Formula, System, Method, Remark, Lower limit of log10 of the uptake rate on Cu(111) over that on bare Al2O3 at 250 °C, Lower limit of log10 of the uptake rate on Cu(111) over that on bare Al2O3 at 350 °C, Upper limit of the common logarithm of the uptake rate on Cu(111) relative to bare Al2O3 at 250 °C, Upper limit of the common logarithm of the uptake rate on Cu(111) relative to bare Al2O3 at 350 °C
bare Cu(111) against bare a-Al2O3, "initial uptake of tetrakis(tert-butoxo)hafnium with no inhibitor, precursor pressure of 10 Pa", transition-state theory on rev-vdW-DF2//r2SCAN+rVV10 (no better than guessing on published processes), "this method missed its lab check on sticking probabilities; first steps on ideal surfaces, not a film's selectivity; one patch of a glass that a learned potential made; the limits are for a further step that takes 1 s or no time; this approach missed its lab check on selectivity; uptake on bare Al2O3 may be too high", -7.8, -9.7, -4.9, -5.4